ωB97M(2)//PBE0-D3(BJ) gives the gas-phase reaction Zn(SiH3)2 → Zn(SiH3) + SiH3 a bond strength as the dissociation enthalpy at T = 298 K of 280.5 kJ/mol.
r²SCAN-D4//PBE0-D3(BJ) gives the gas-phase reaction SbMe2F → SbMe2 + F a bond strength as the dissociation enthalpy at T = 298 K of 456.8 kJ/mol.
CCSD(T)//PBE0-D3(BJ) gives the gas-phase reaction TiCl3(OH) → TiCl2(OH) + Cl a bond strength as the dissociation enthalpy at T = 298 K of 377.8 kJ/mol.
PBE0-D3(BJ) gives the gas-phase reaction PF3 → PF2 + F a bond strength as the dissociation enthalpy at T = 298 K of 527.4 kJ/mol and a reaction entropy at 298 K and 1 bar of 148 J/(mol K).
PBE0-D3(BJ) predicts that the gas-phase reaction SbF2 → SbF + F has a bond strength as the dissociation enthalpy at T = 298 K of 431.5 kJ/mol and a reaction entropy at 298 K and 1 bar of 111 J/(mol K).
ωB97M-V//PBE0-D3(BJ) predicts that the gas-phase reaction Mo(tBu)F5 → MoF5 + tBu (remark: unsure, as CCSD(T) disagrees) has a bond strength as the dissociation enthalpy at T = 298 K of 88.4 kJ/mol, a ΔrG (298 K, 1 bar) of 25 kJ/mol, a ΔrG (500 K, 1 bar) of -18 kJ/mol and a ΔrG (700 K, 1 bar) of -59 kJ/mol.
CCSD(T)//PBE0-D3(BJ) gives the gas-phase reaction Cu(hfac)(OH2) → Cu(hfac) + H2O (hfac: hexafluoroacetylacetonato) a bond strength as the dissociation enthalpy at T = 298 K of 85.7 kJ/mol.
CCSD(T)//PBE0-D3(BJ) predicts that the gas-phase reaction InF3(PMe3) → InF3 + PMe3 has a bond strength as the dissociation enthalpy at T = 298 K of 152.0 kJ/mol.